[evGW@r2SCAN] KBa2SbO5 (Immm), at the lattice parameters of KBa2BiO5: calculated energy band gap = 4.46 eV
[PBEsol+DMFT] dinickel phosphide (Fm-3m): largest persistent d-electron local moment in the paramagnet = 0.082 μB, instantaneous d-shell moment (maximum over sites) = 1.006 μB, effective mass enhancement = 1.298